We ran optB88-vdW//rev-vdW-DF2 on Al(N(CH₃)₂)(acac)* → Al(acac)* + N(CH₃)₂* on the Al/Sc-terminated Al₃Sc(111) surface (acac: acetylacetonate) (remark: the same calculation in rev-vdW-DF2 missed its lab check) and found that its energy barrier for the surface reaction from the adsorbed initial state is 1.09 eV. When an O atom (neighbours Ga at 1.91 Å (which has 4 O), Ga at 2.01 Å (4 O), Zn at 2.07 Å (5 O), In at 2.16 Å (5 O); 2.56 Å from the defect) at an O vacancy holding one H (charge +1; as H on metal; the missing O was bonded to 3 In and 1 Ga; nearest metals Ga at 1.9 Å, In at 2.2 Å, In at 2.4 Å, In at 2.6 Å and Ga at 3.6 Å) in amorphous InGaZnO₄ (a-InGaZnO₄) is calculated with LAK ΔSCF on r²SCAN geometries (remark: not checked against measurements; a learned potential made the glass; without the cell's charged background, about 0.2 eV higher per unit of positive charge), the O 1s core-level shift (CLS) from the mean O binding energy in the pristine film is 0.85 eV. We ran PBEsol on r²SCAN+rVV10 geometries on a freestanding (001)-oriented HfO₂ thin film 6 cation layers thick, cut from the ferroelectric orthorhombic Pca2_1 phase (polar axis c, with 2 × (O added as a peroxide) on each face per 26 Å² cell, faces named by its polarization as cut) (remark: not checked against measurements) and found that its bulk energy of the parent phase with respect to monoclinic P21/c bulk is 60.0 meV per cation. We ran r²SCAN-D4//ωB97X-D3(BJ) on gaseous ClCN (name: cyanogen chloride) (remark: not checked against measurements) and found that its anion VDE is 3.91 eV. We ran optB88-vdW//rev-vdW-DF2 on the conversion of adsorbed RuCl₂(CO)₃ and adsorbed boron into adsorbed RuCl(CO)₃ and adsorbed BCl on Ru(0001) (remark: the same calculation in rev-vdW-DF2 missed its lab check) and found that its activation barrier with respect to the separately adsorbed reactants is 0.74 eV. We ran DFT-r2SCAN on Ga+Nb co-substituted HfO₂ with the tetragonal P42/nmc structure (cation-site fractions: 12.5% Ga, 12.5% Nb) (fully relaxed, single Hf₂₄Ga₄Nb₄O₆₄ SQS) (remark: the same calculation in r2SCAN+rVV10 missed its lab check; the tetragonal cell is distorted, and is tetragonal only on average; the cell is held, and may deform if free; linear only in small fields) and found that its ε_r^S (static, mean) is 40.3, its lowest eigenvalue of the clamped static dielectric tensor is 17.9, its intermediate principal low-frequency dielectric constant at constant strain, ionic plus electronic is 47.8 and its maximum principal static dielectric constant, strain-clamped is 55.2. When the gas-phase reaction BiH2(NCO) → BiH2 + NCO is calculated with PBE0-D3(BJ) (remark: not checked against measurements), the ΔH_diss(298 K) of the bond is 278.8 kJ mol⁻¹ and the molar reaction entropy Δ_rS_m at 298 K and 1 bar is 145 J/(mol K). We ran PBEsol on HSE06 geometries on the model's 4 O atoms bonded to four Al in the amorphous Al2O3 in a stack of Al2O3 on As-terminated GaAs(001) (remark: atoms' shifts narrowly missed their lab check; one small model of the interface) and found that its average O 1s binding-energy shift in the initial-state approximation, referenced to the mean of the oxygen atoms inside the amorphous Al₂O₃ is 0.36 eV, its minimum O 1s binding-energy shift in the initial-state approximation, referenced to the mean line inside the amorphous Al₂O₃ layer is 0.18 eV and its maximum initial-state O 1s XPS chemical shift, measured from the mean peak position inside the amorphous Al₂O₃ is 0.55 eV. We ran ωB97M-V//ωB97X-D3(BJ) on the gas-phase dissociation MoO(NMe2)⁺ → MoO + NMe2⁺ (remark: not checked against measurements; a ground state's spin is unsure; the ion is taken intact, though it has a lower isomer) and found that its dissociation energy at 0 K is 5.27 eV. We ran LC-ωPBE-D3(BJ)/SMD//B3LYP-D4 on the aqueous cleavage of the Si-O bond of Si(OSiH3)2(CH3)-OSiH3 (a cluster model of a low-k organosilicate) by H2SO4 (3 further explicit waters, etchant at 1 mol/L, its parts already together, associative path) (remark: this method missed its lab check) and found that its Δ‡G at 25 °C (greatest increase from the reactants or any preceding local minimum) is 82.5 kJ mol⁻¹ and its common logarithm of the transition-state theory (TST) rate per bond per second with 1 molar pre-associated etchant at 25 °C is -1.7. We ran r²SCAN+rVV10 on initially bare Mo(110), after adsorbing 28.6 F per nm² (0.84 nm² cell) (remark: a rebuilt layer, which a real surface needn't reach) and found that its q_Mo from Bader analysis before modification, averaged over surface Mo that will bond to 3 added F is -0.07 e, its final-state mean Bader charge of surface molybdenum bonded to 3 added F is 0.69 e, its mean Mo–Mo back-bond length before modification, for back bonds that stay intact, surface Mo bonded to 3 of the added F is 2.693 angstrom and its post-modification average Mo–Mo back-bond distance (unbroken bonds) at surface Mo sites with 3 added F is 2.709 angstrom. We ran a collision-limit estimate on ωB97M-V//PBE0-D3(BJ) on the gas-phase reaction ZnClBr → ZnCl + Br (remark: not checked against measurements) and found that its log10 of an upper bound on the high-pressure rate constant in s⁻¹ at 200 °C is -24.2, its log10 of an upper bound on the high-pressure rate constant in s⁻¹ at 300 °C is -17.1 and its log10 of an upper bound on the high-pressure rate constant in s⁻¹ at 400 °C is -12.1.